PBEsol predicts that MgPd2Sb (space group Fm-3m) has a K0 of 123 GPa.
r2SCAN+rVV10 predicts that Cu2 Mg1 Sn1 Te4 (space group I-4, #82) has a K0 of 50 GPa.
r²SCAN predicts that D024 HfPt3 (space group P63/mmc) has a K0 of 251 GPa.
r²SCAN gives YFe4Al8 (space group I4/mmm) a K0 of 118 GPa.
r²SCAN predicts that Nd2Zn2In3 (space group Cmcm) has a K0 of 66 GPa.
r²SCAN gives Al1 Hf1 Zn1 (space group Imma, #74) a K0 of 126 GPa.
r²SCAN predicts that Mg1 Pt4 Zr1 (space group F-43m, #216) has a K0 of 202 GPa.
r²SCAN gives Cu1 Mg1 O4 V1 (space group Cmcm, #63) a K0 of 130 GPa.